| Compound | Space group | Case | Functional | Result |
|---|---|---|---|---|
| CaCd$_2$Ge$_2$ | No. 139 | - | r2SCAN meta-GGA | highest Γ-point phonon frequency without LO–TO splitting 224 cm⁻¹; lowest optical phonon frequency 50 cm⁻¹; frequency of Ca vibrating in phase with its periodic images 108 cm⁻¹ |
| Li$_2$RuSi$_3$ | No. 194 | - | r2SCAN meta-GGA | highest Γ-point phonon frequency without LO–TO splitting 494 cm⁻¹; lowest optical phonon frequency 119 cm⁻¹; RMS phonon frequency 274 cm⁻¹ |
| LiLaW$_2$O$_8$ | No. 1 | - | r2SCAN meta-GGA | highest Γ-point phonon frequency without LO–TO splitting 935 cm⁻¹; Raman shift of the strongest line from 120 to 400 cm⁻¹ 329 cm⁻¹; differential Raman cross-section per unit volume of the most intense peak between 120 and 400 cm⁻¹ 84.5 10⁻⁹ per cm and steradian; total Raman dS/dΩ (non-LO modes, 120–400 cm⁻¹) 369.4 10⁻⁹ per cm and steradian; integrated intensity of the strongest Raman peak between 120 and 400 cm⁻¹ relative to the whole spectrum 8 % |
| LaNi$_2$H$_4$ | No. 191 | - | r2SCAN meta-GGA | highest Γ-point phonon frequency without LO–TO splitting 1781 cm⁻¹; lowest optical phonon frequency -95 cm⁻¹ |
| KOCN | No. 62 | - | r2SCAN meta-GGA | highest Γ-point phonon frequency without LO–TO splitting 2301 cm⁻¹; frequency ω of the phonon with the highest Raman intensity 128 cm⁻¹; absolute Raman efficiency of the dominant line at wavenumbers greater than 50 cm⁻¹ 96.1 10⁻⁹ per cm and steradian; combined scattering efficiency of all Raman peaks above 50 cm⁻¹ (longitudinal optical phonons omitted) 275.0 10⁻⁹ per cm and steradian; area of the strongest Raman peak normalized to the total area above 50 cm⁻¹ (LO phonons omitted) 35 % |
| NaVO3 | R-3 | - | r2SCAN meta-GGA | highest Γ-point phonon frequency without LO–TO splitting 850 cm⁻¹; Raman shift of the strongest line from 120 to 400 cm⁻¹ 276 cm⁻¹; differential Raman cross-section per unit volume of the most intense peak between 120 and 400 cm⁻¹ 459.0 10⁻⁹ per cm and steradian; total Raman dS/dΩ (non-LO modes, 120–400 cm⁻¹) 1073.3 10⁻⁹ per cm and steradian; integrated intensity of the strongest Raman peak between 120 and 400 cm⁻¹ relative to the whole spectrum 14 % |
| LiSc2MoSi2 | P21/m | - | r2SCAN meta-GGA | highest Γ-point phonon frequency without LO–TO splitting 423 cm⁻¹; lowest optical phonon frequency 124 cm⁻¹; RMS phonon frequency 269 cm⁻¹ |
| NaAgO$_2$ | No. 62 | - | r2SCAN meta-GGA | highest Γ-point phonon frequency without LO–TO splitting 596 cm⁻¹ |
| Rb$_2$PdO$_2$ | No. 71 | - | r2SCAN meta-GGA | highest Γ-point phonon frequency without LO–TO splitting 505 cm⁻¹; strongest IR peak wavenumber 432 cm⁻¹; fraction of the total IR intensity in the strongest line 68 %; IR intensity of the strongest mode 1351 km/mol per formula unit; total integrated infrared absorption intensity per unit volume 22.18 km/mol per Å³ |
| TiCrB$_4$ | No. 71 | - | r2SCAN meta-GGA | highest Γ-point phonon frequency without LO–TO splitting 916 cm⁻¹; lowest optical phonon frequency 274 cm⁻¹; RMS phonon frequency 571 cm⁻¹ |
| YCuZn$_2$O$_4$ | No. 164 | - | r2SCAN meta-GGA | highest Γ-point phonon frequency without LO–TO splitting 669 cm⁻¹; frequency ω of the phonon with the highest Raman intensity 58 cm⁻¹; absolute Raman efficiency of the dominant line at wavenumbers greater than 50 cm⁻¹ 180.0 10⁻⁹ per cm and steradian; combined scattering efficiency of all Raman peaks above 50 cm⁻¹ (longitudinal optical phonons omitted) 370.2 10⁻⁹ per cm and steradian; area of the strongest Raman peak normalized to the total area above 50 cm⁻¹ (LO phonons omitted) 49 % |
| SrNbO$_3$F | No. 36 | window: 120 400 | DFT (PBEsol) | highest Γ-point phonon frequency without LO–TO splitting 870 cm⁻¹ |